Simulation summary

In1 O8 V2 Y1 (100) surface (space group I-4m2, tetragonal), film thickness 7.0 Å
functional: r2SCAN+D3(BJ)-ATM
theoretical energy gap: 3.1 eV

vanadia (V2O5) (space group P-1, triclinic), Lu-for-vanadium substitution (Lu_V) (5-fold site), 1/8 substitution
functional: rVV10
remark: doubtful
substitutional energy: 1.2 eV

Co1 Ir3 Ni2 Y6 Zn3 (space group Imm2, orthorhombic)
functional: DFT (r2SCAN)
density of states within about 0.4 eV of the Fermi energy: 0.611 states/eV per atom
energy relative to the composition-weighted average of Y2IrCoZn and Y2IrNiZn in their Imm2 forms: 0.673 meV atom⁻¹

I1 La1 Pt1 (space group P-3m1, trigonal), 2D sheet, 1L
functional: r2SCAN+D3(BJ)
EA: 3.9 eV

MgFe2O4 (space group P2/m), Ru substituting for Fe, 1 in 8
functional: DFT (PBEsol)
total magnetic moment per cell: 2 μ_B
highest spin magnetic moment among all atomic sites: 3.332 μ_B

Mg2 Rh1 (space group I4/mmm, tetragonal)
functional: rVV10
theoretical energy gap: 0.0 eV

Ir4 Zn5, film, in (110) orientation,, ~11 Å thick ({100} of the parent cubic lattice), outermost Zn replaced by Ga
functional: hybrid DFT (HSE06)
work function Φ: 5.0 eV

Cl1 Cs1 F1 (space group I4/mmm, tetragonal)
functional: PET-MAD-S 1.6+D3(BJ) (machine-learned potential)
cell volume per atom: 28 Å³ per atom

Al6 Pt1 Sr1 (space group P4/mmm, tetragonal)
functional: revTPSS
density of states within about 0.4 eV of the Fermi energy: 0.295 states/eV per atom

alpha-Zr2N2S, P-for-N substitution (PN), 1/12 substitution
functional: SevenNet-l3i5 (machine-learned potential)
substitutional energy: 3.5 eV

UNi2In (space group Fm-3m)
functional: PET-OMat-S (machine-learned potential)
ΔE_f: -0.1 eV atom⁻¹

La3 Pd4 (space group P21/m, monoclinic), neutral Pd vacancy (VPd) (next to 6 La and 3 Pd), 28 atoms per supercell
functional: DFT (r2SCAN)
average outward movement of the atoms coordinating the defect site: -0.005 angstrom
maximum displacement of a host atom from its unrelaxed position: 0.544 angstrom